First-principles data

formula & symmetry & system & method & remark & result \\
\hline
SnGe & Pmma & - & PBE+D3 & - & lowest optical phonon at the zone centre (negative if imaginary) 48.15 cm⁻¹ \\
Ga1 In7 Se7 Te1 & P3m1 & - & r2SCAN & doubtful: it includes the strain energy of another functional's geometry & formation energy -0.64 eV per atom \\
As1 Nb2 P1 & Cm & +0.8% uniaxial deformation along [100] & PBE & - & calculated band gap 0.00 eV \\
Hf2 K1 O6 Y1 & P4/mmm & - & MACE-MPA-0 (machine-learned potential) & - & lowest optical phonon at the zone centre (negative if imaginary) -154.2 cm⁻¹ \\